Crystal  Symmetry  Case  Functional  Result
LiAl3GeSb2  Imm2  temperature: 300, carriers: holes, doping: 19  DFT-r2SCAN  effective PO phonon energy ħω_PO 36 meV; longitudinal elastic modulus (AMSET input) 108 GPa
tetragonal KIn3Se4  I422  temperature: 600, bands: hse06, carriers: electrons, doping: 19  phonons at Γ and the response to a field (r²SCAN+rVV10)  effective PO phonon energy ħω_PO 10 meV
rhombohedral AuInO2  R-3m  temperature: 300, carriers: electrons, doping: 19  DFT-r2SCAN  effective PO phonon energy ħω_PO 55 meV; longitudinal elastic modulus (AMSET input) 188 GPa
Th3P4-type Ti3N4  I-43d  temperature: 300, carriers: electrons, doping: 19  DFT-r2SCAN  effective PO phonon energy ħω_PO 68 meV; longitudinal elastic modulus (AMSET input) 198 GPa
BeSnP2  I-42d  temperature: 300, carriers: electrons, doping: 19  DFT-r2SCAN  effective PO phonon energy ħω_PO 39 meV; longitudinal elastic modulus (AMSET input) 153 GPa
TlSe-type thallium indium disulfide  -  temperature: 600, bands: hse06, carriers: electrons, doping: 19  phonons at Γ and the response to a field (r²SCAN)  effective PO phonon energy ħω_PO 15 meV
rhombohedral Li6SnGeSb6Te14  R3  temperature: 600, bands: hse06, carriers: electrons, doping: 19  phonons at Γ and the response to a field (r²SCAN)  effective PO phonon energy ħω_PO 17 meV
sulvanite-type copper tantalum telluride  -  temperature: 600, carriers: electrons, doping: 19  DFT-r2SCAN  effective PO phonon energy ħω_PO 17 meV; longitudinal elastic modulus (AMSET input) 65 GPa